First-principles data

Calculations on monoclinic ZrO$_{2}$ of space group P21/c doped with Al at a 6.25% cation-site fraction and F at a 3.12% anion-site fraction (cell and ions relaxed to zero stress, single Zr$_{30}$Al$_{2}$O$_{62}$F$_{2}$ SQS cell) with PBEsol (remark: not checked against measurements) yield an energy above the polar orthorhombic phase (Pca2_1) of -49.7 meV per formula unit.
With a collision-limit estimate on CCSD(T)//PBE0-D3(BJ), we obtain for the gas-phase reaction TaCl4(OMe) → TaCl4 + OMe (remark: not checked against measurements) a common logarithm of an upper bound on the high-pressure-limit rate constant in s⁻¹ at 200 °C of -25.4, a common logarithm of an upper bound on the high-pressure-limit rate constant in s⁻¹ at 300 °C of -17.7 and a common logarithm of an upper bound on the high-pressure-limit rate constant in s⁻¹ at 400 °C of -12.3.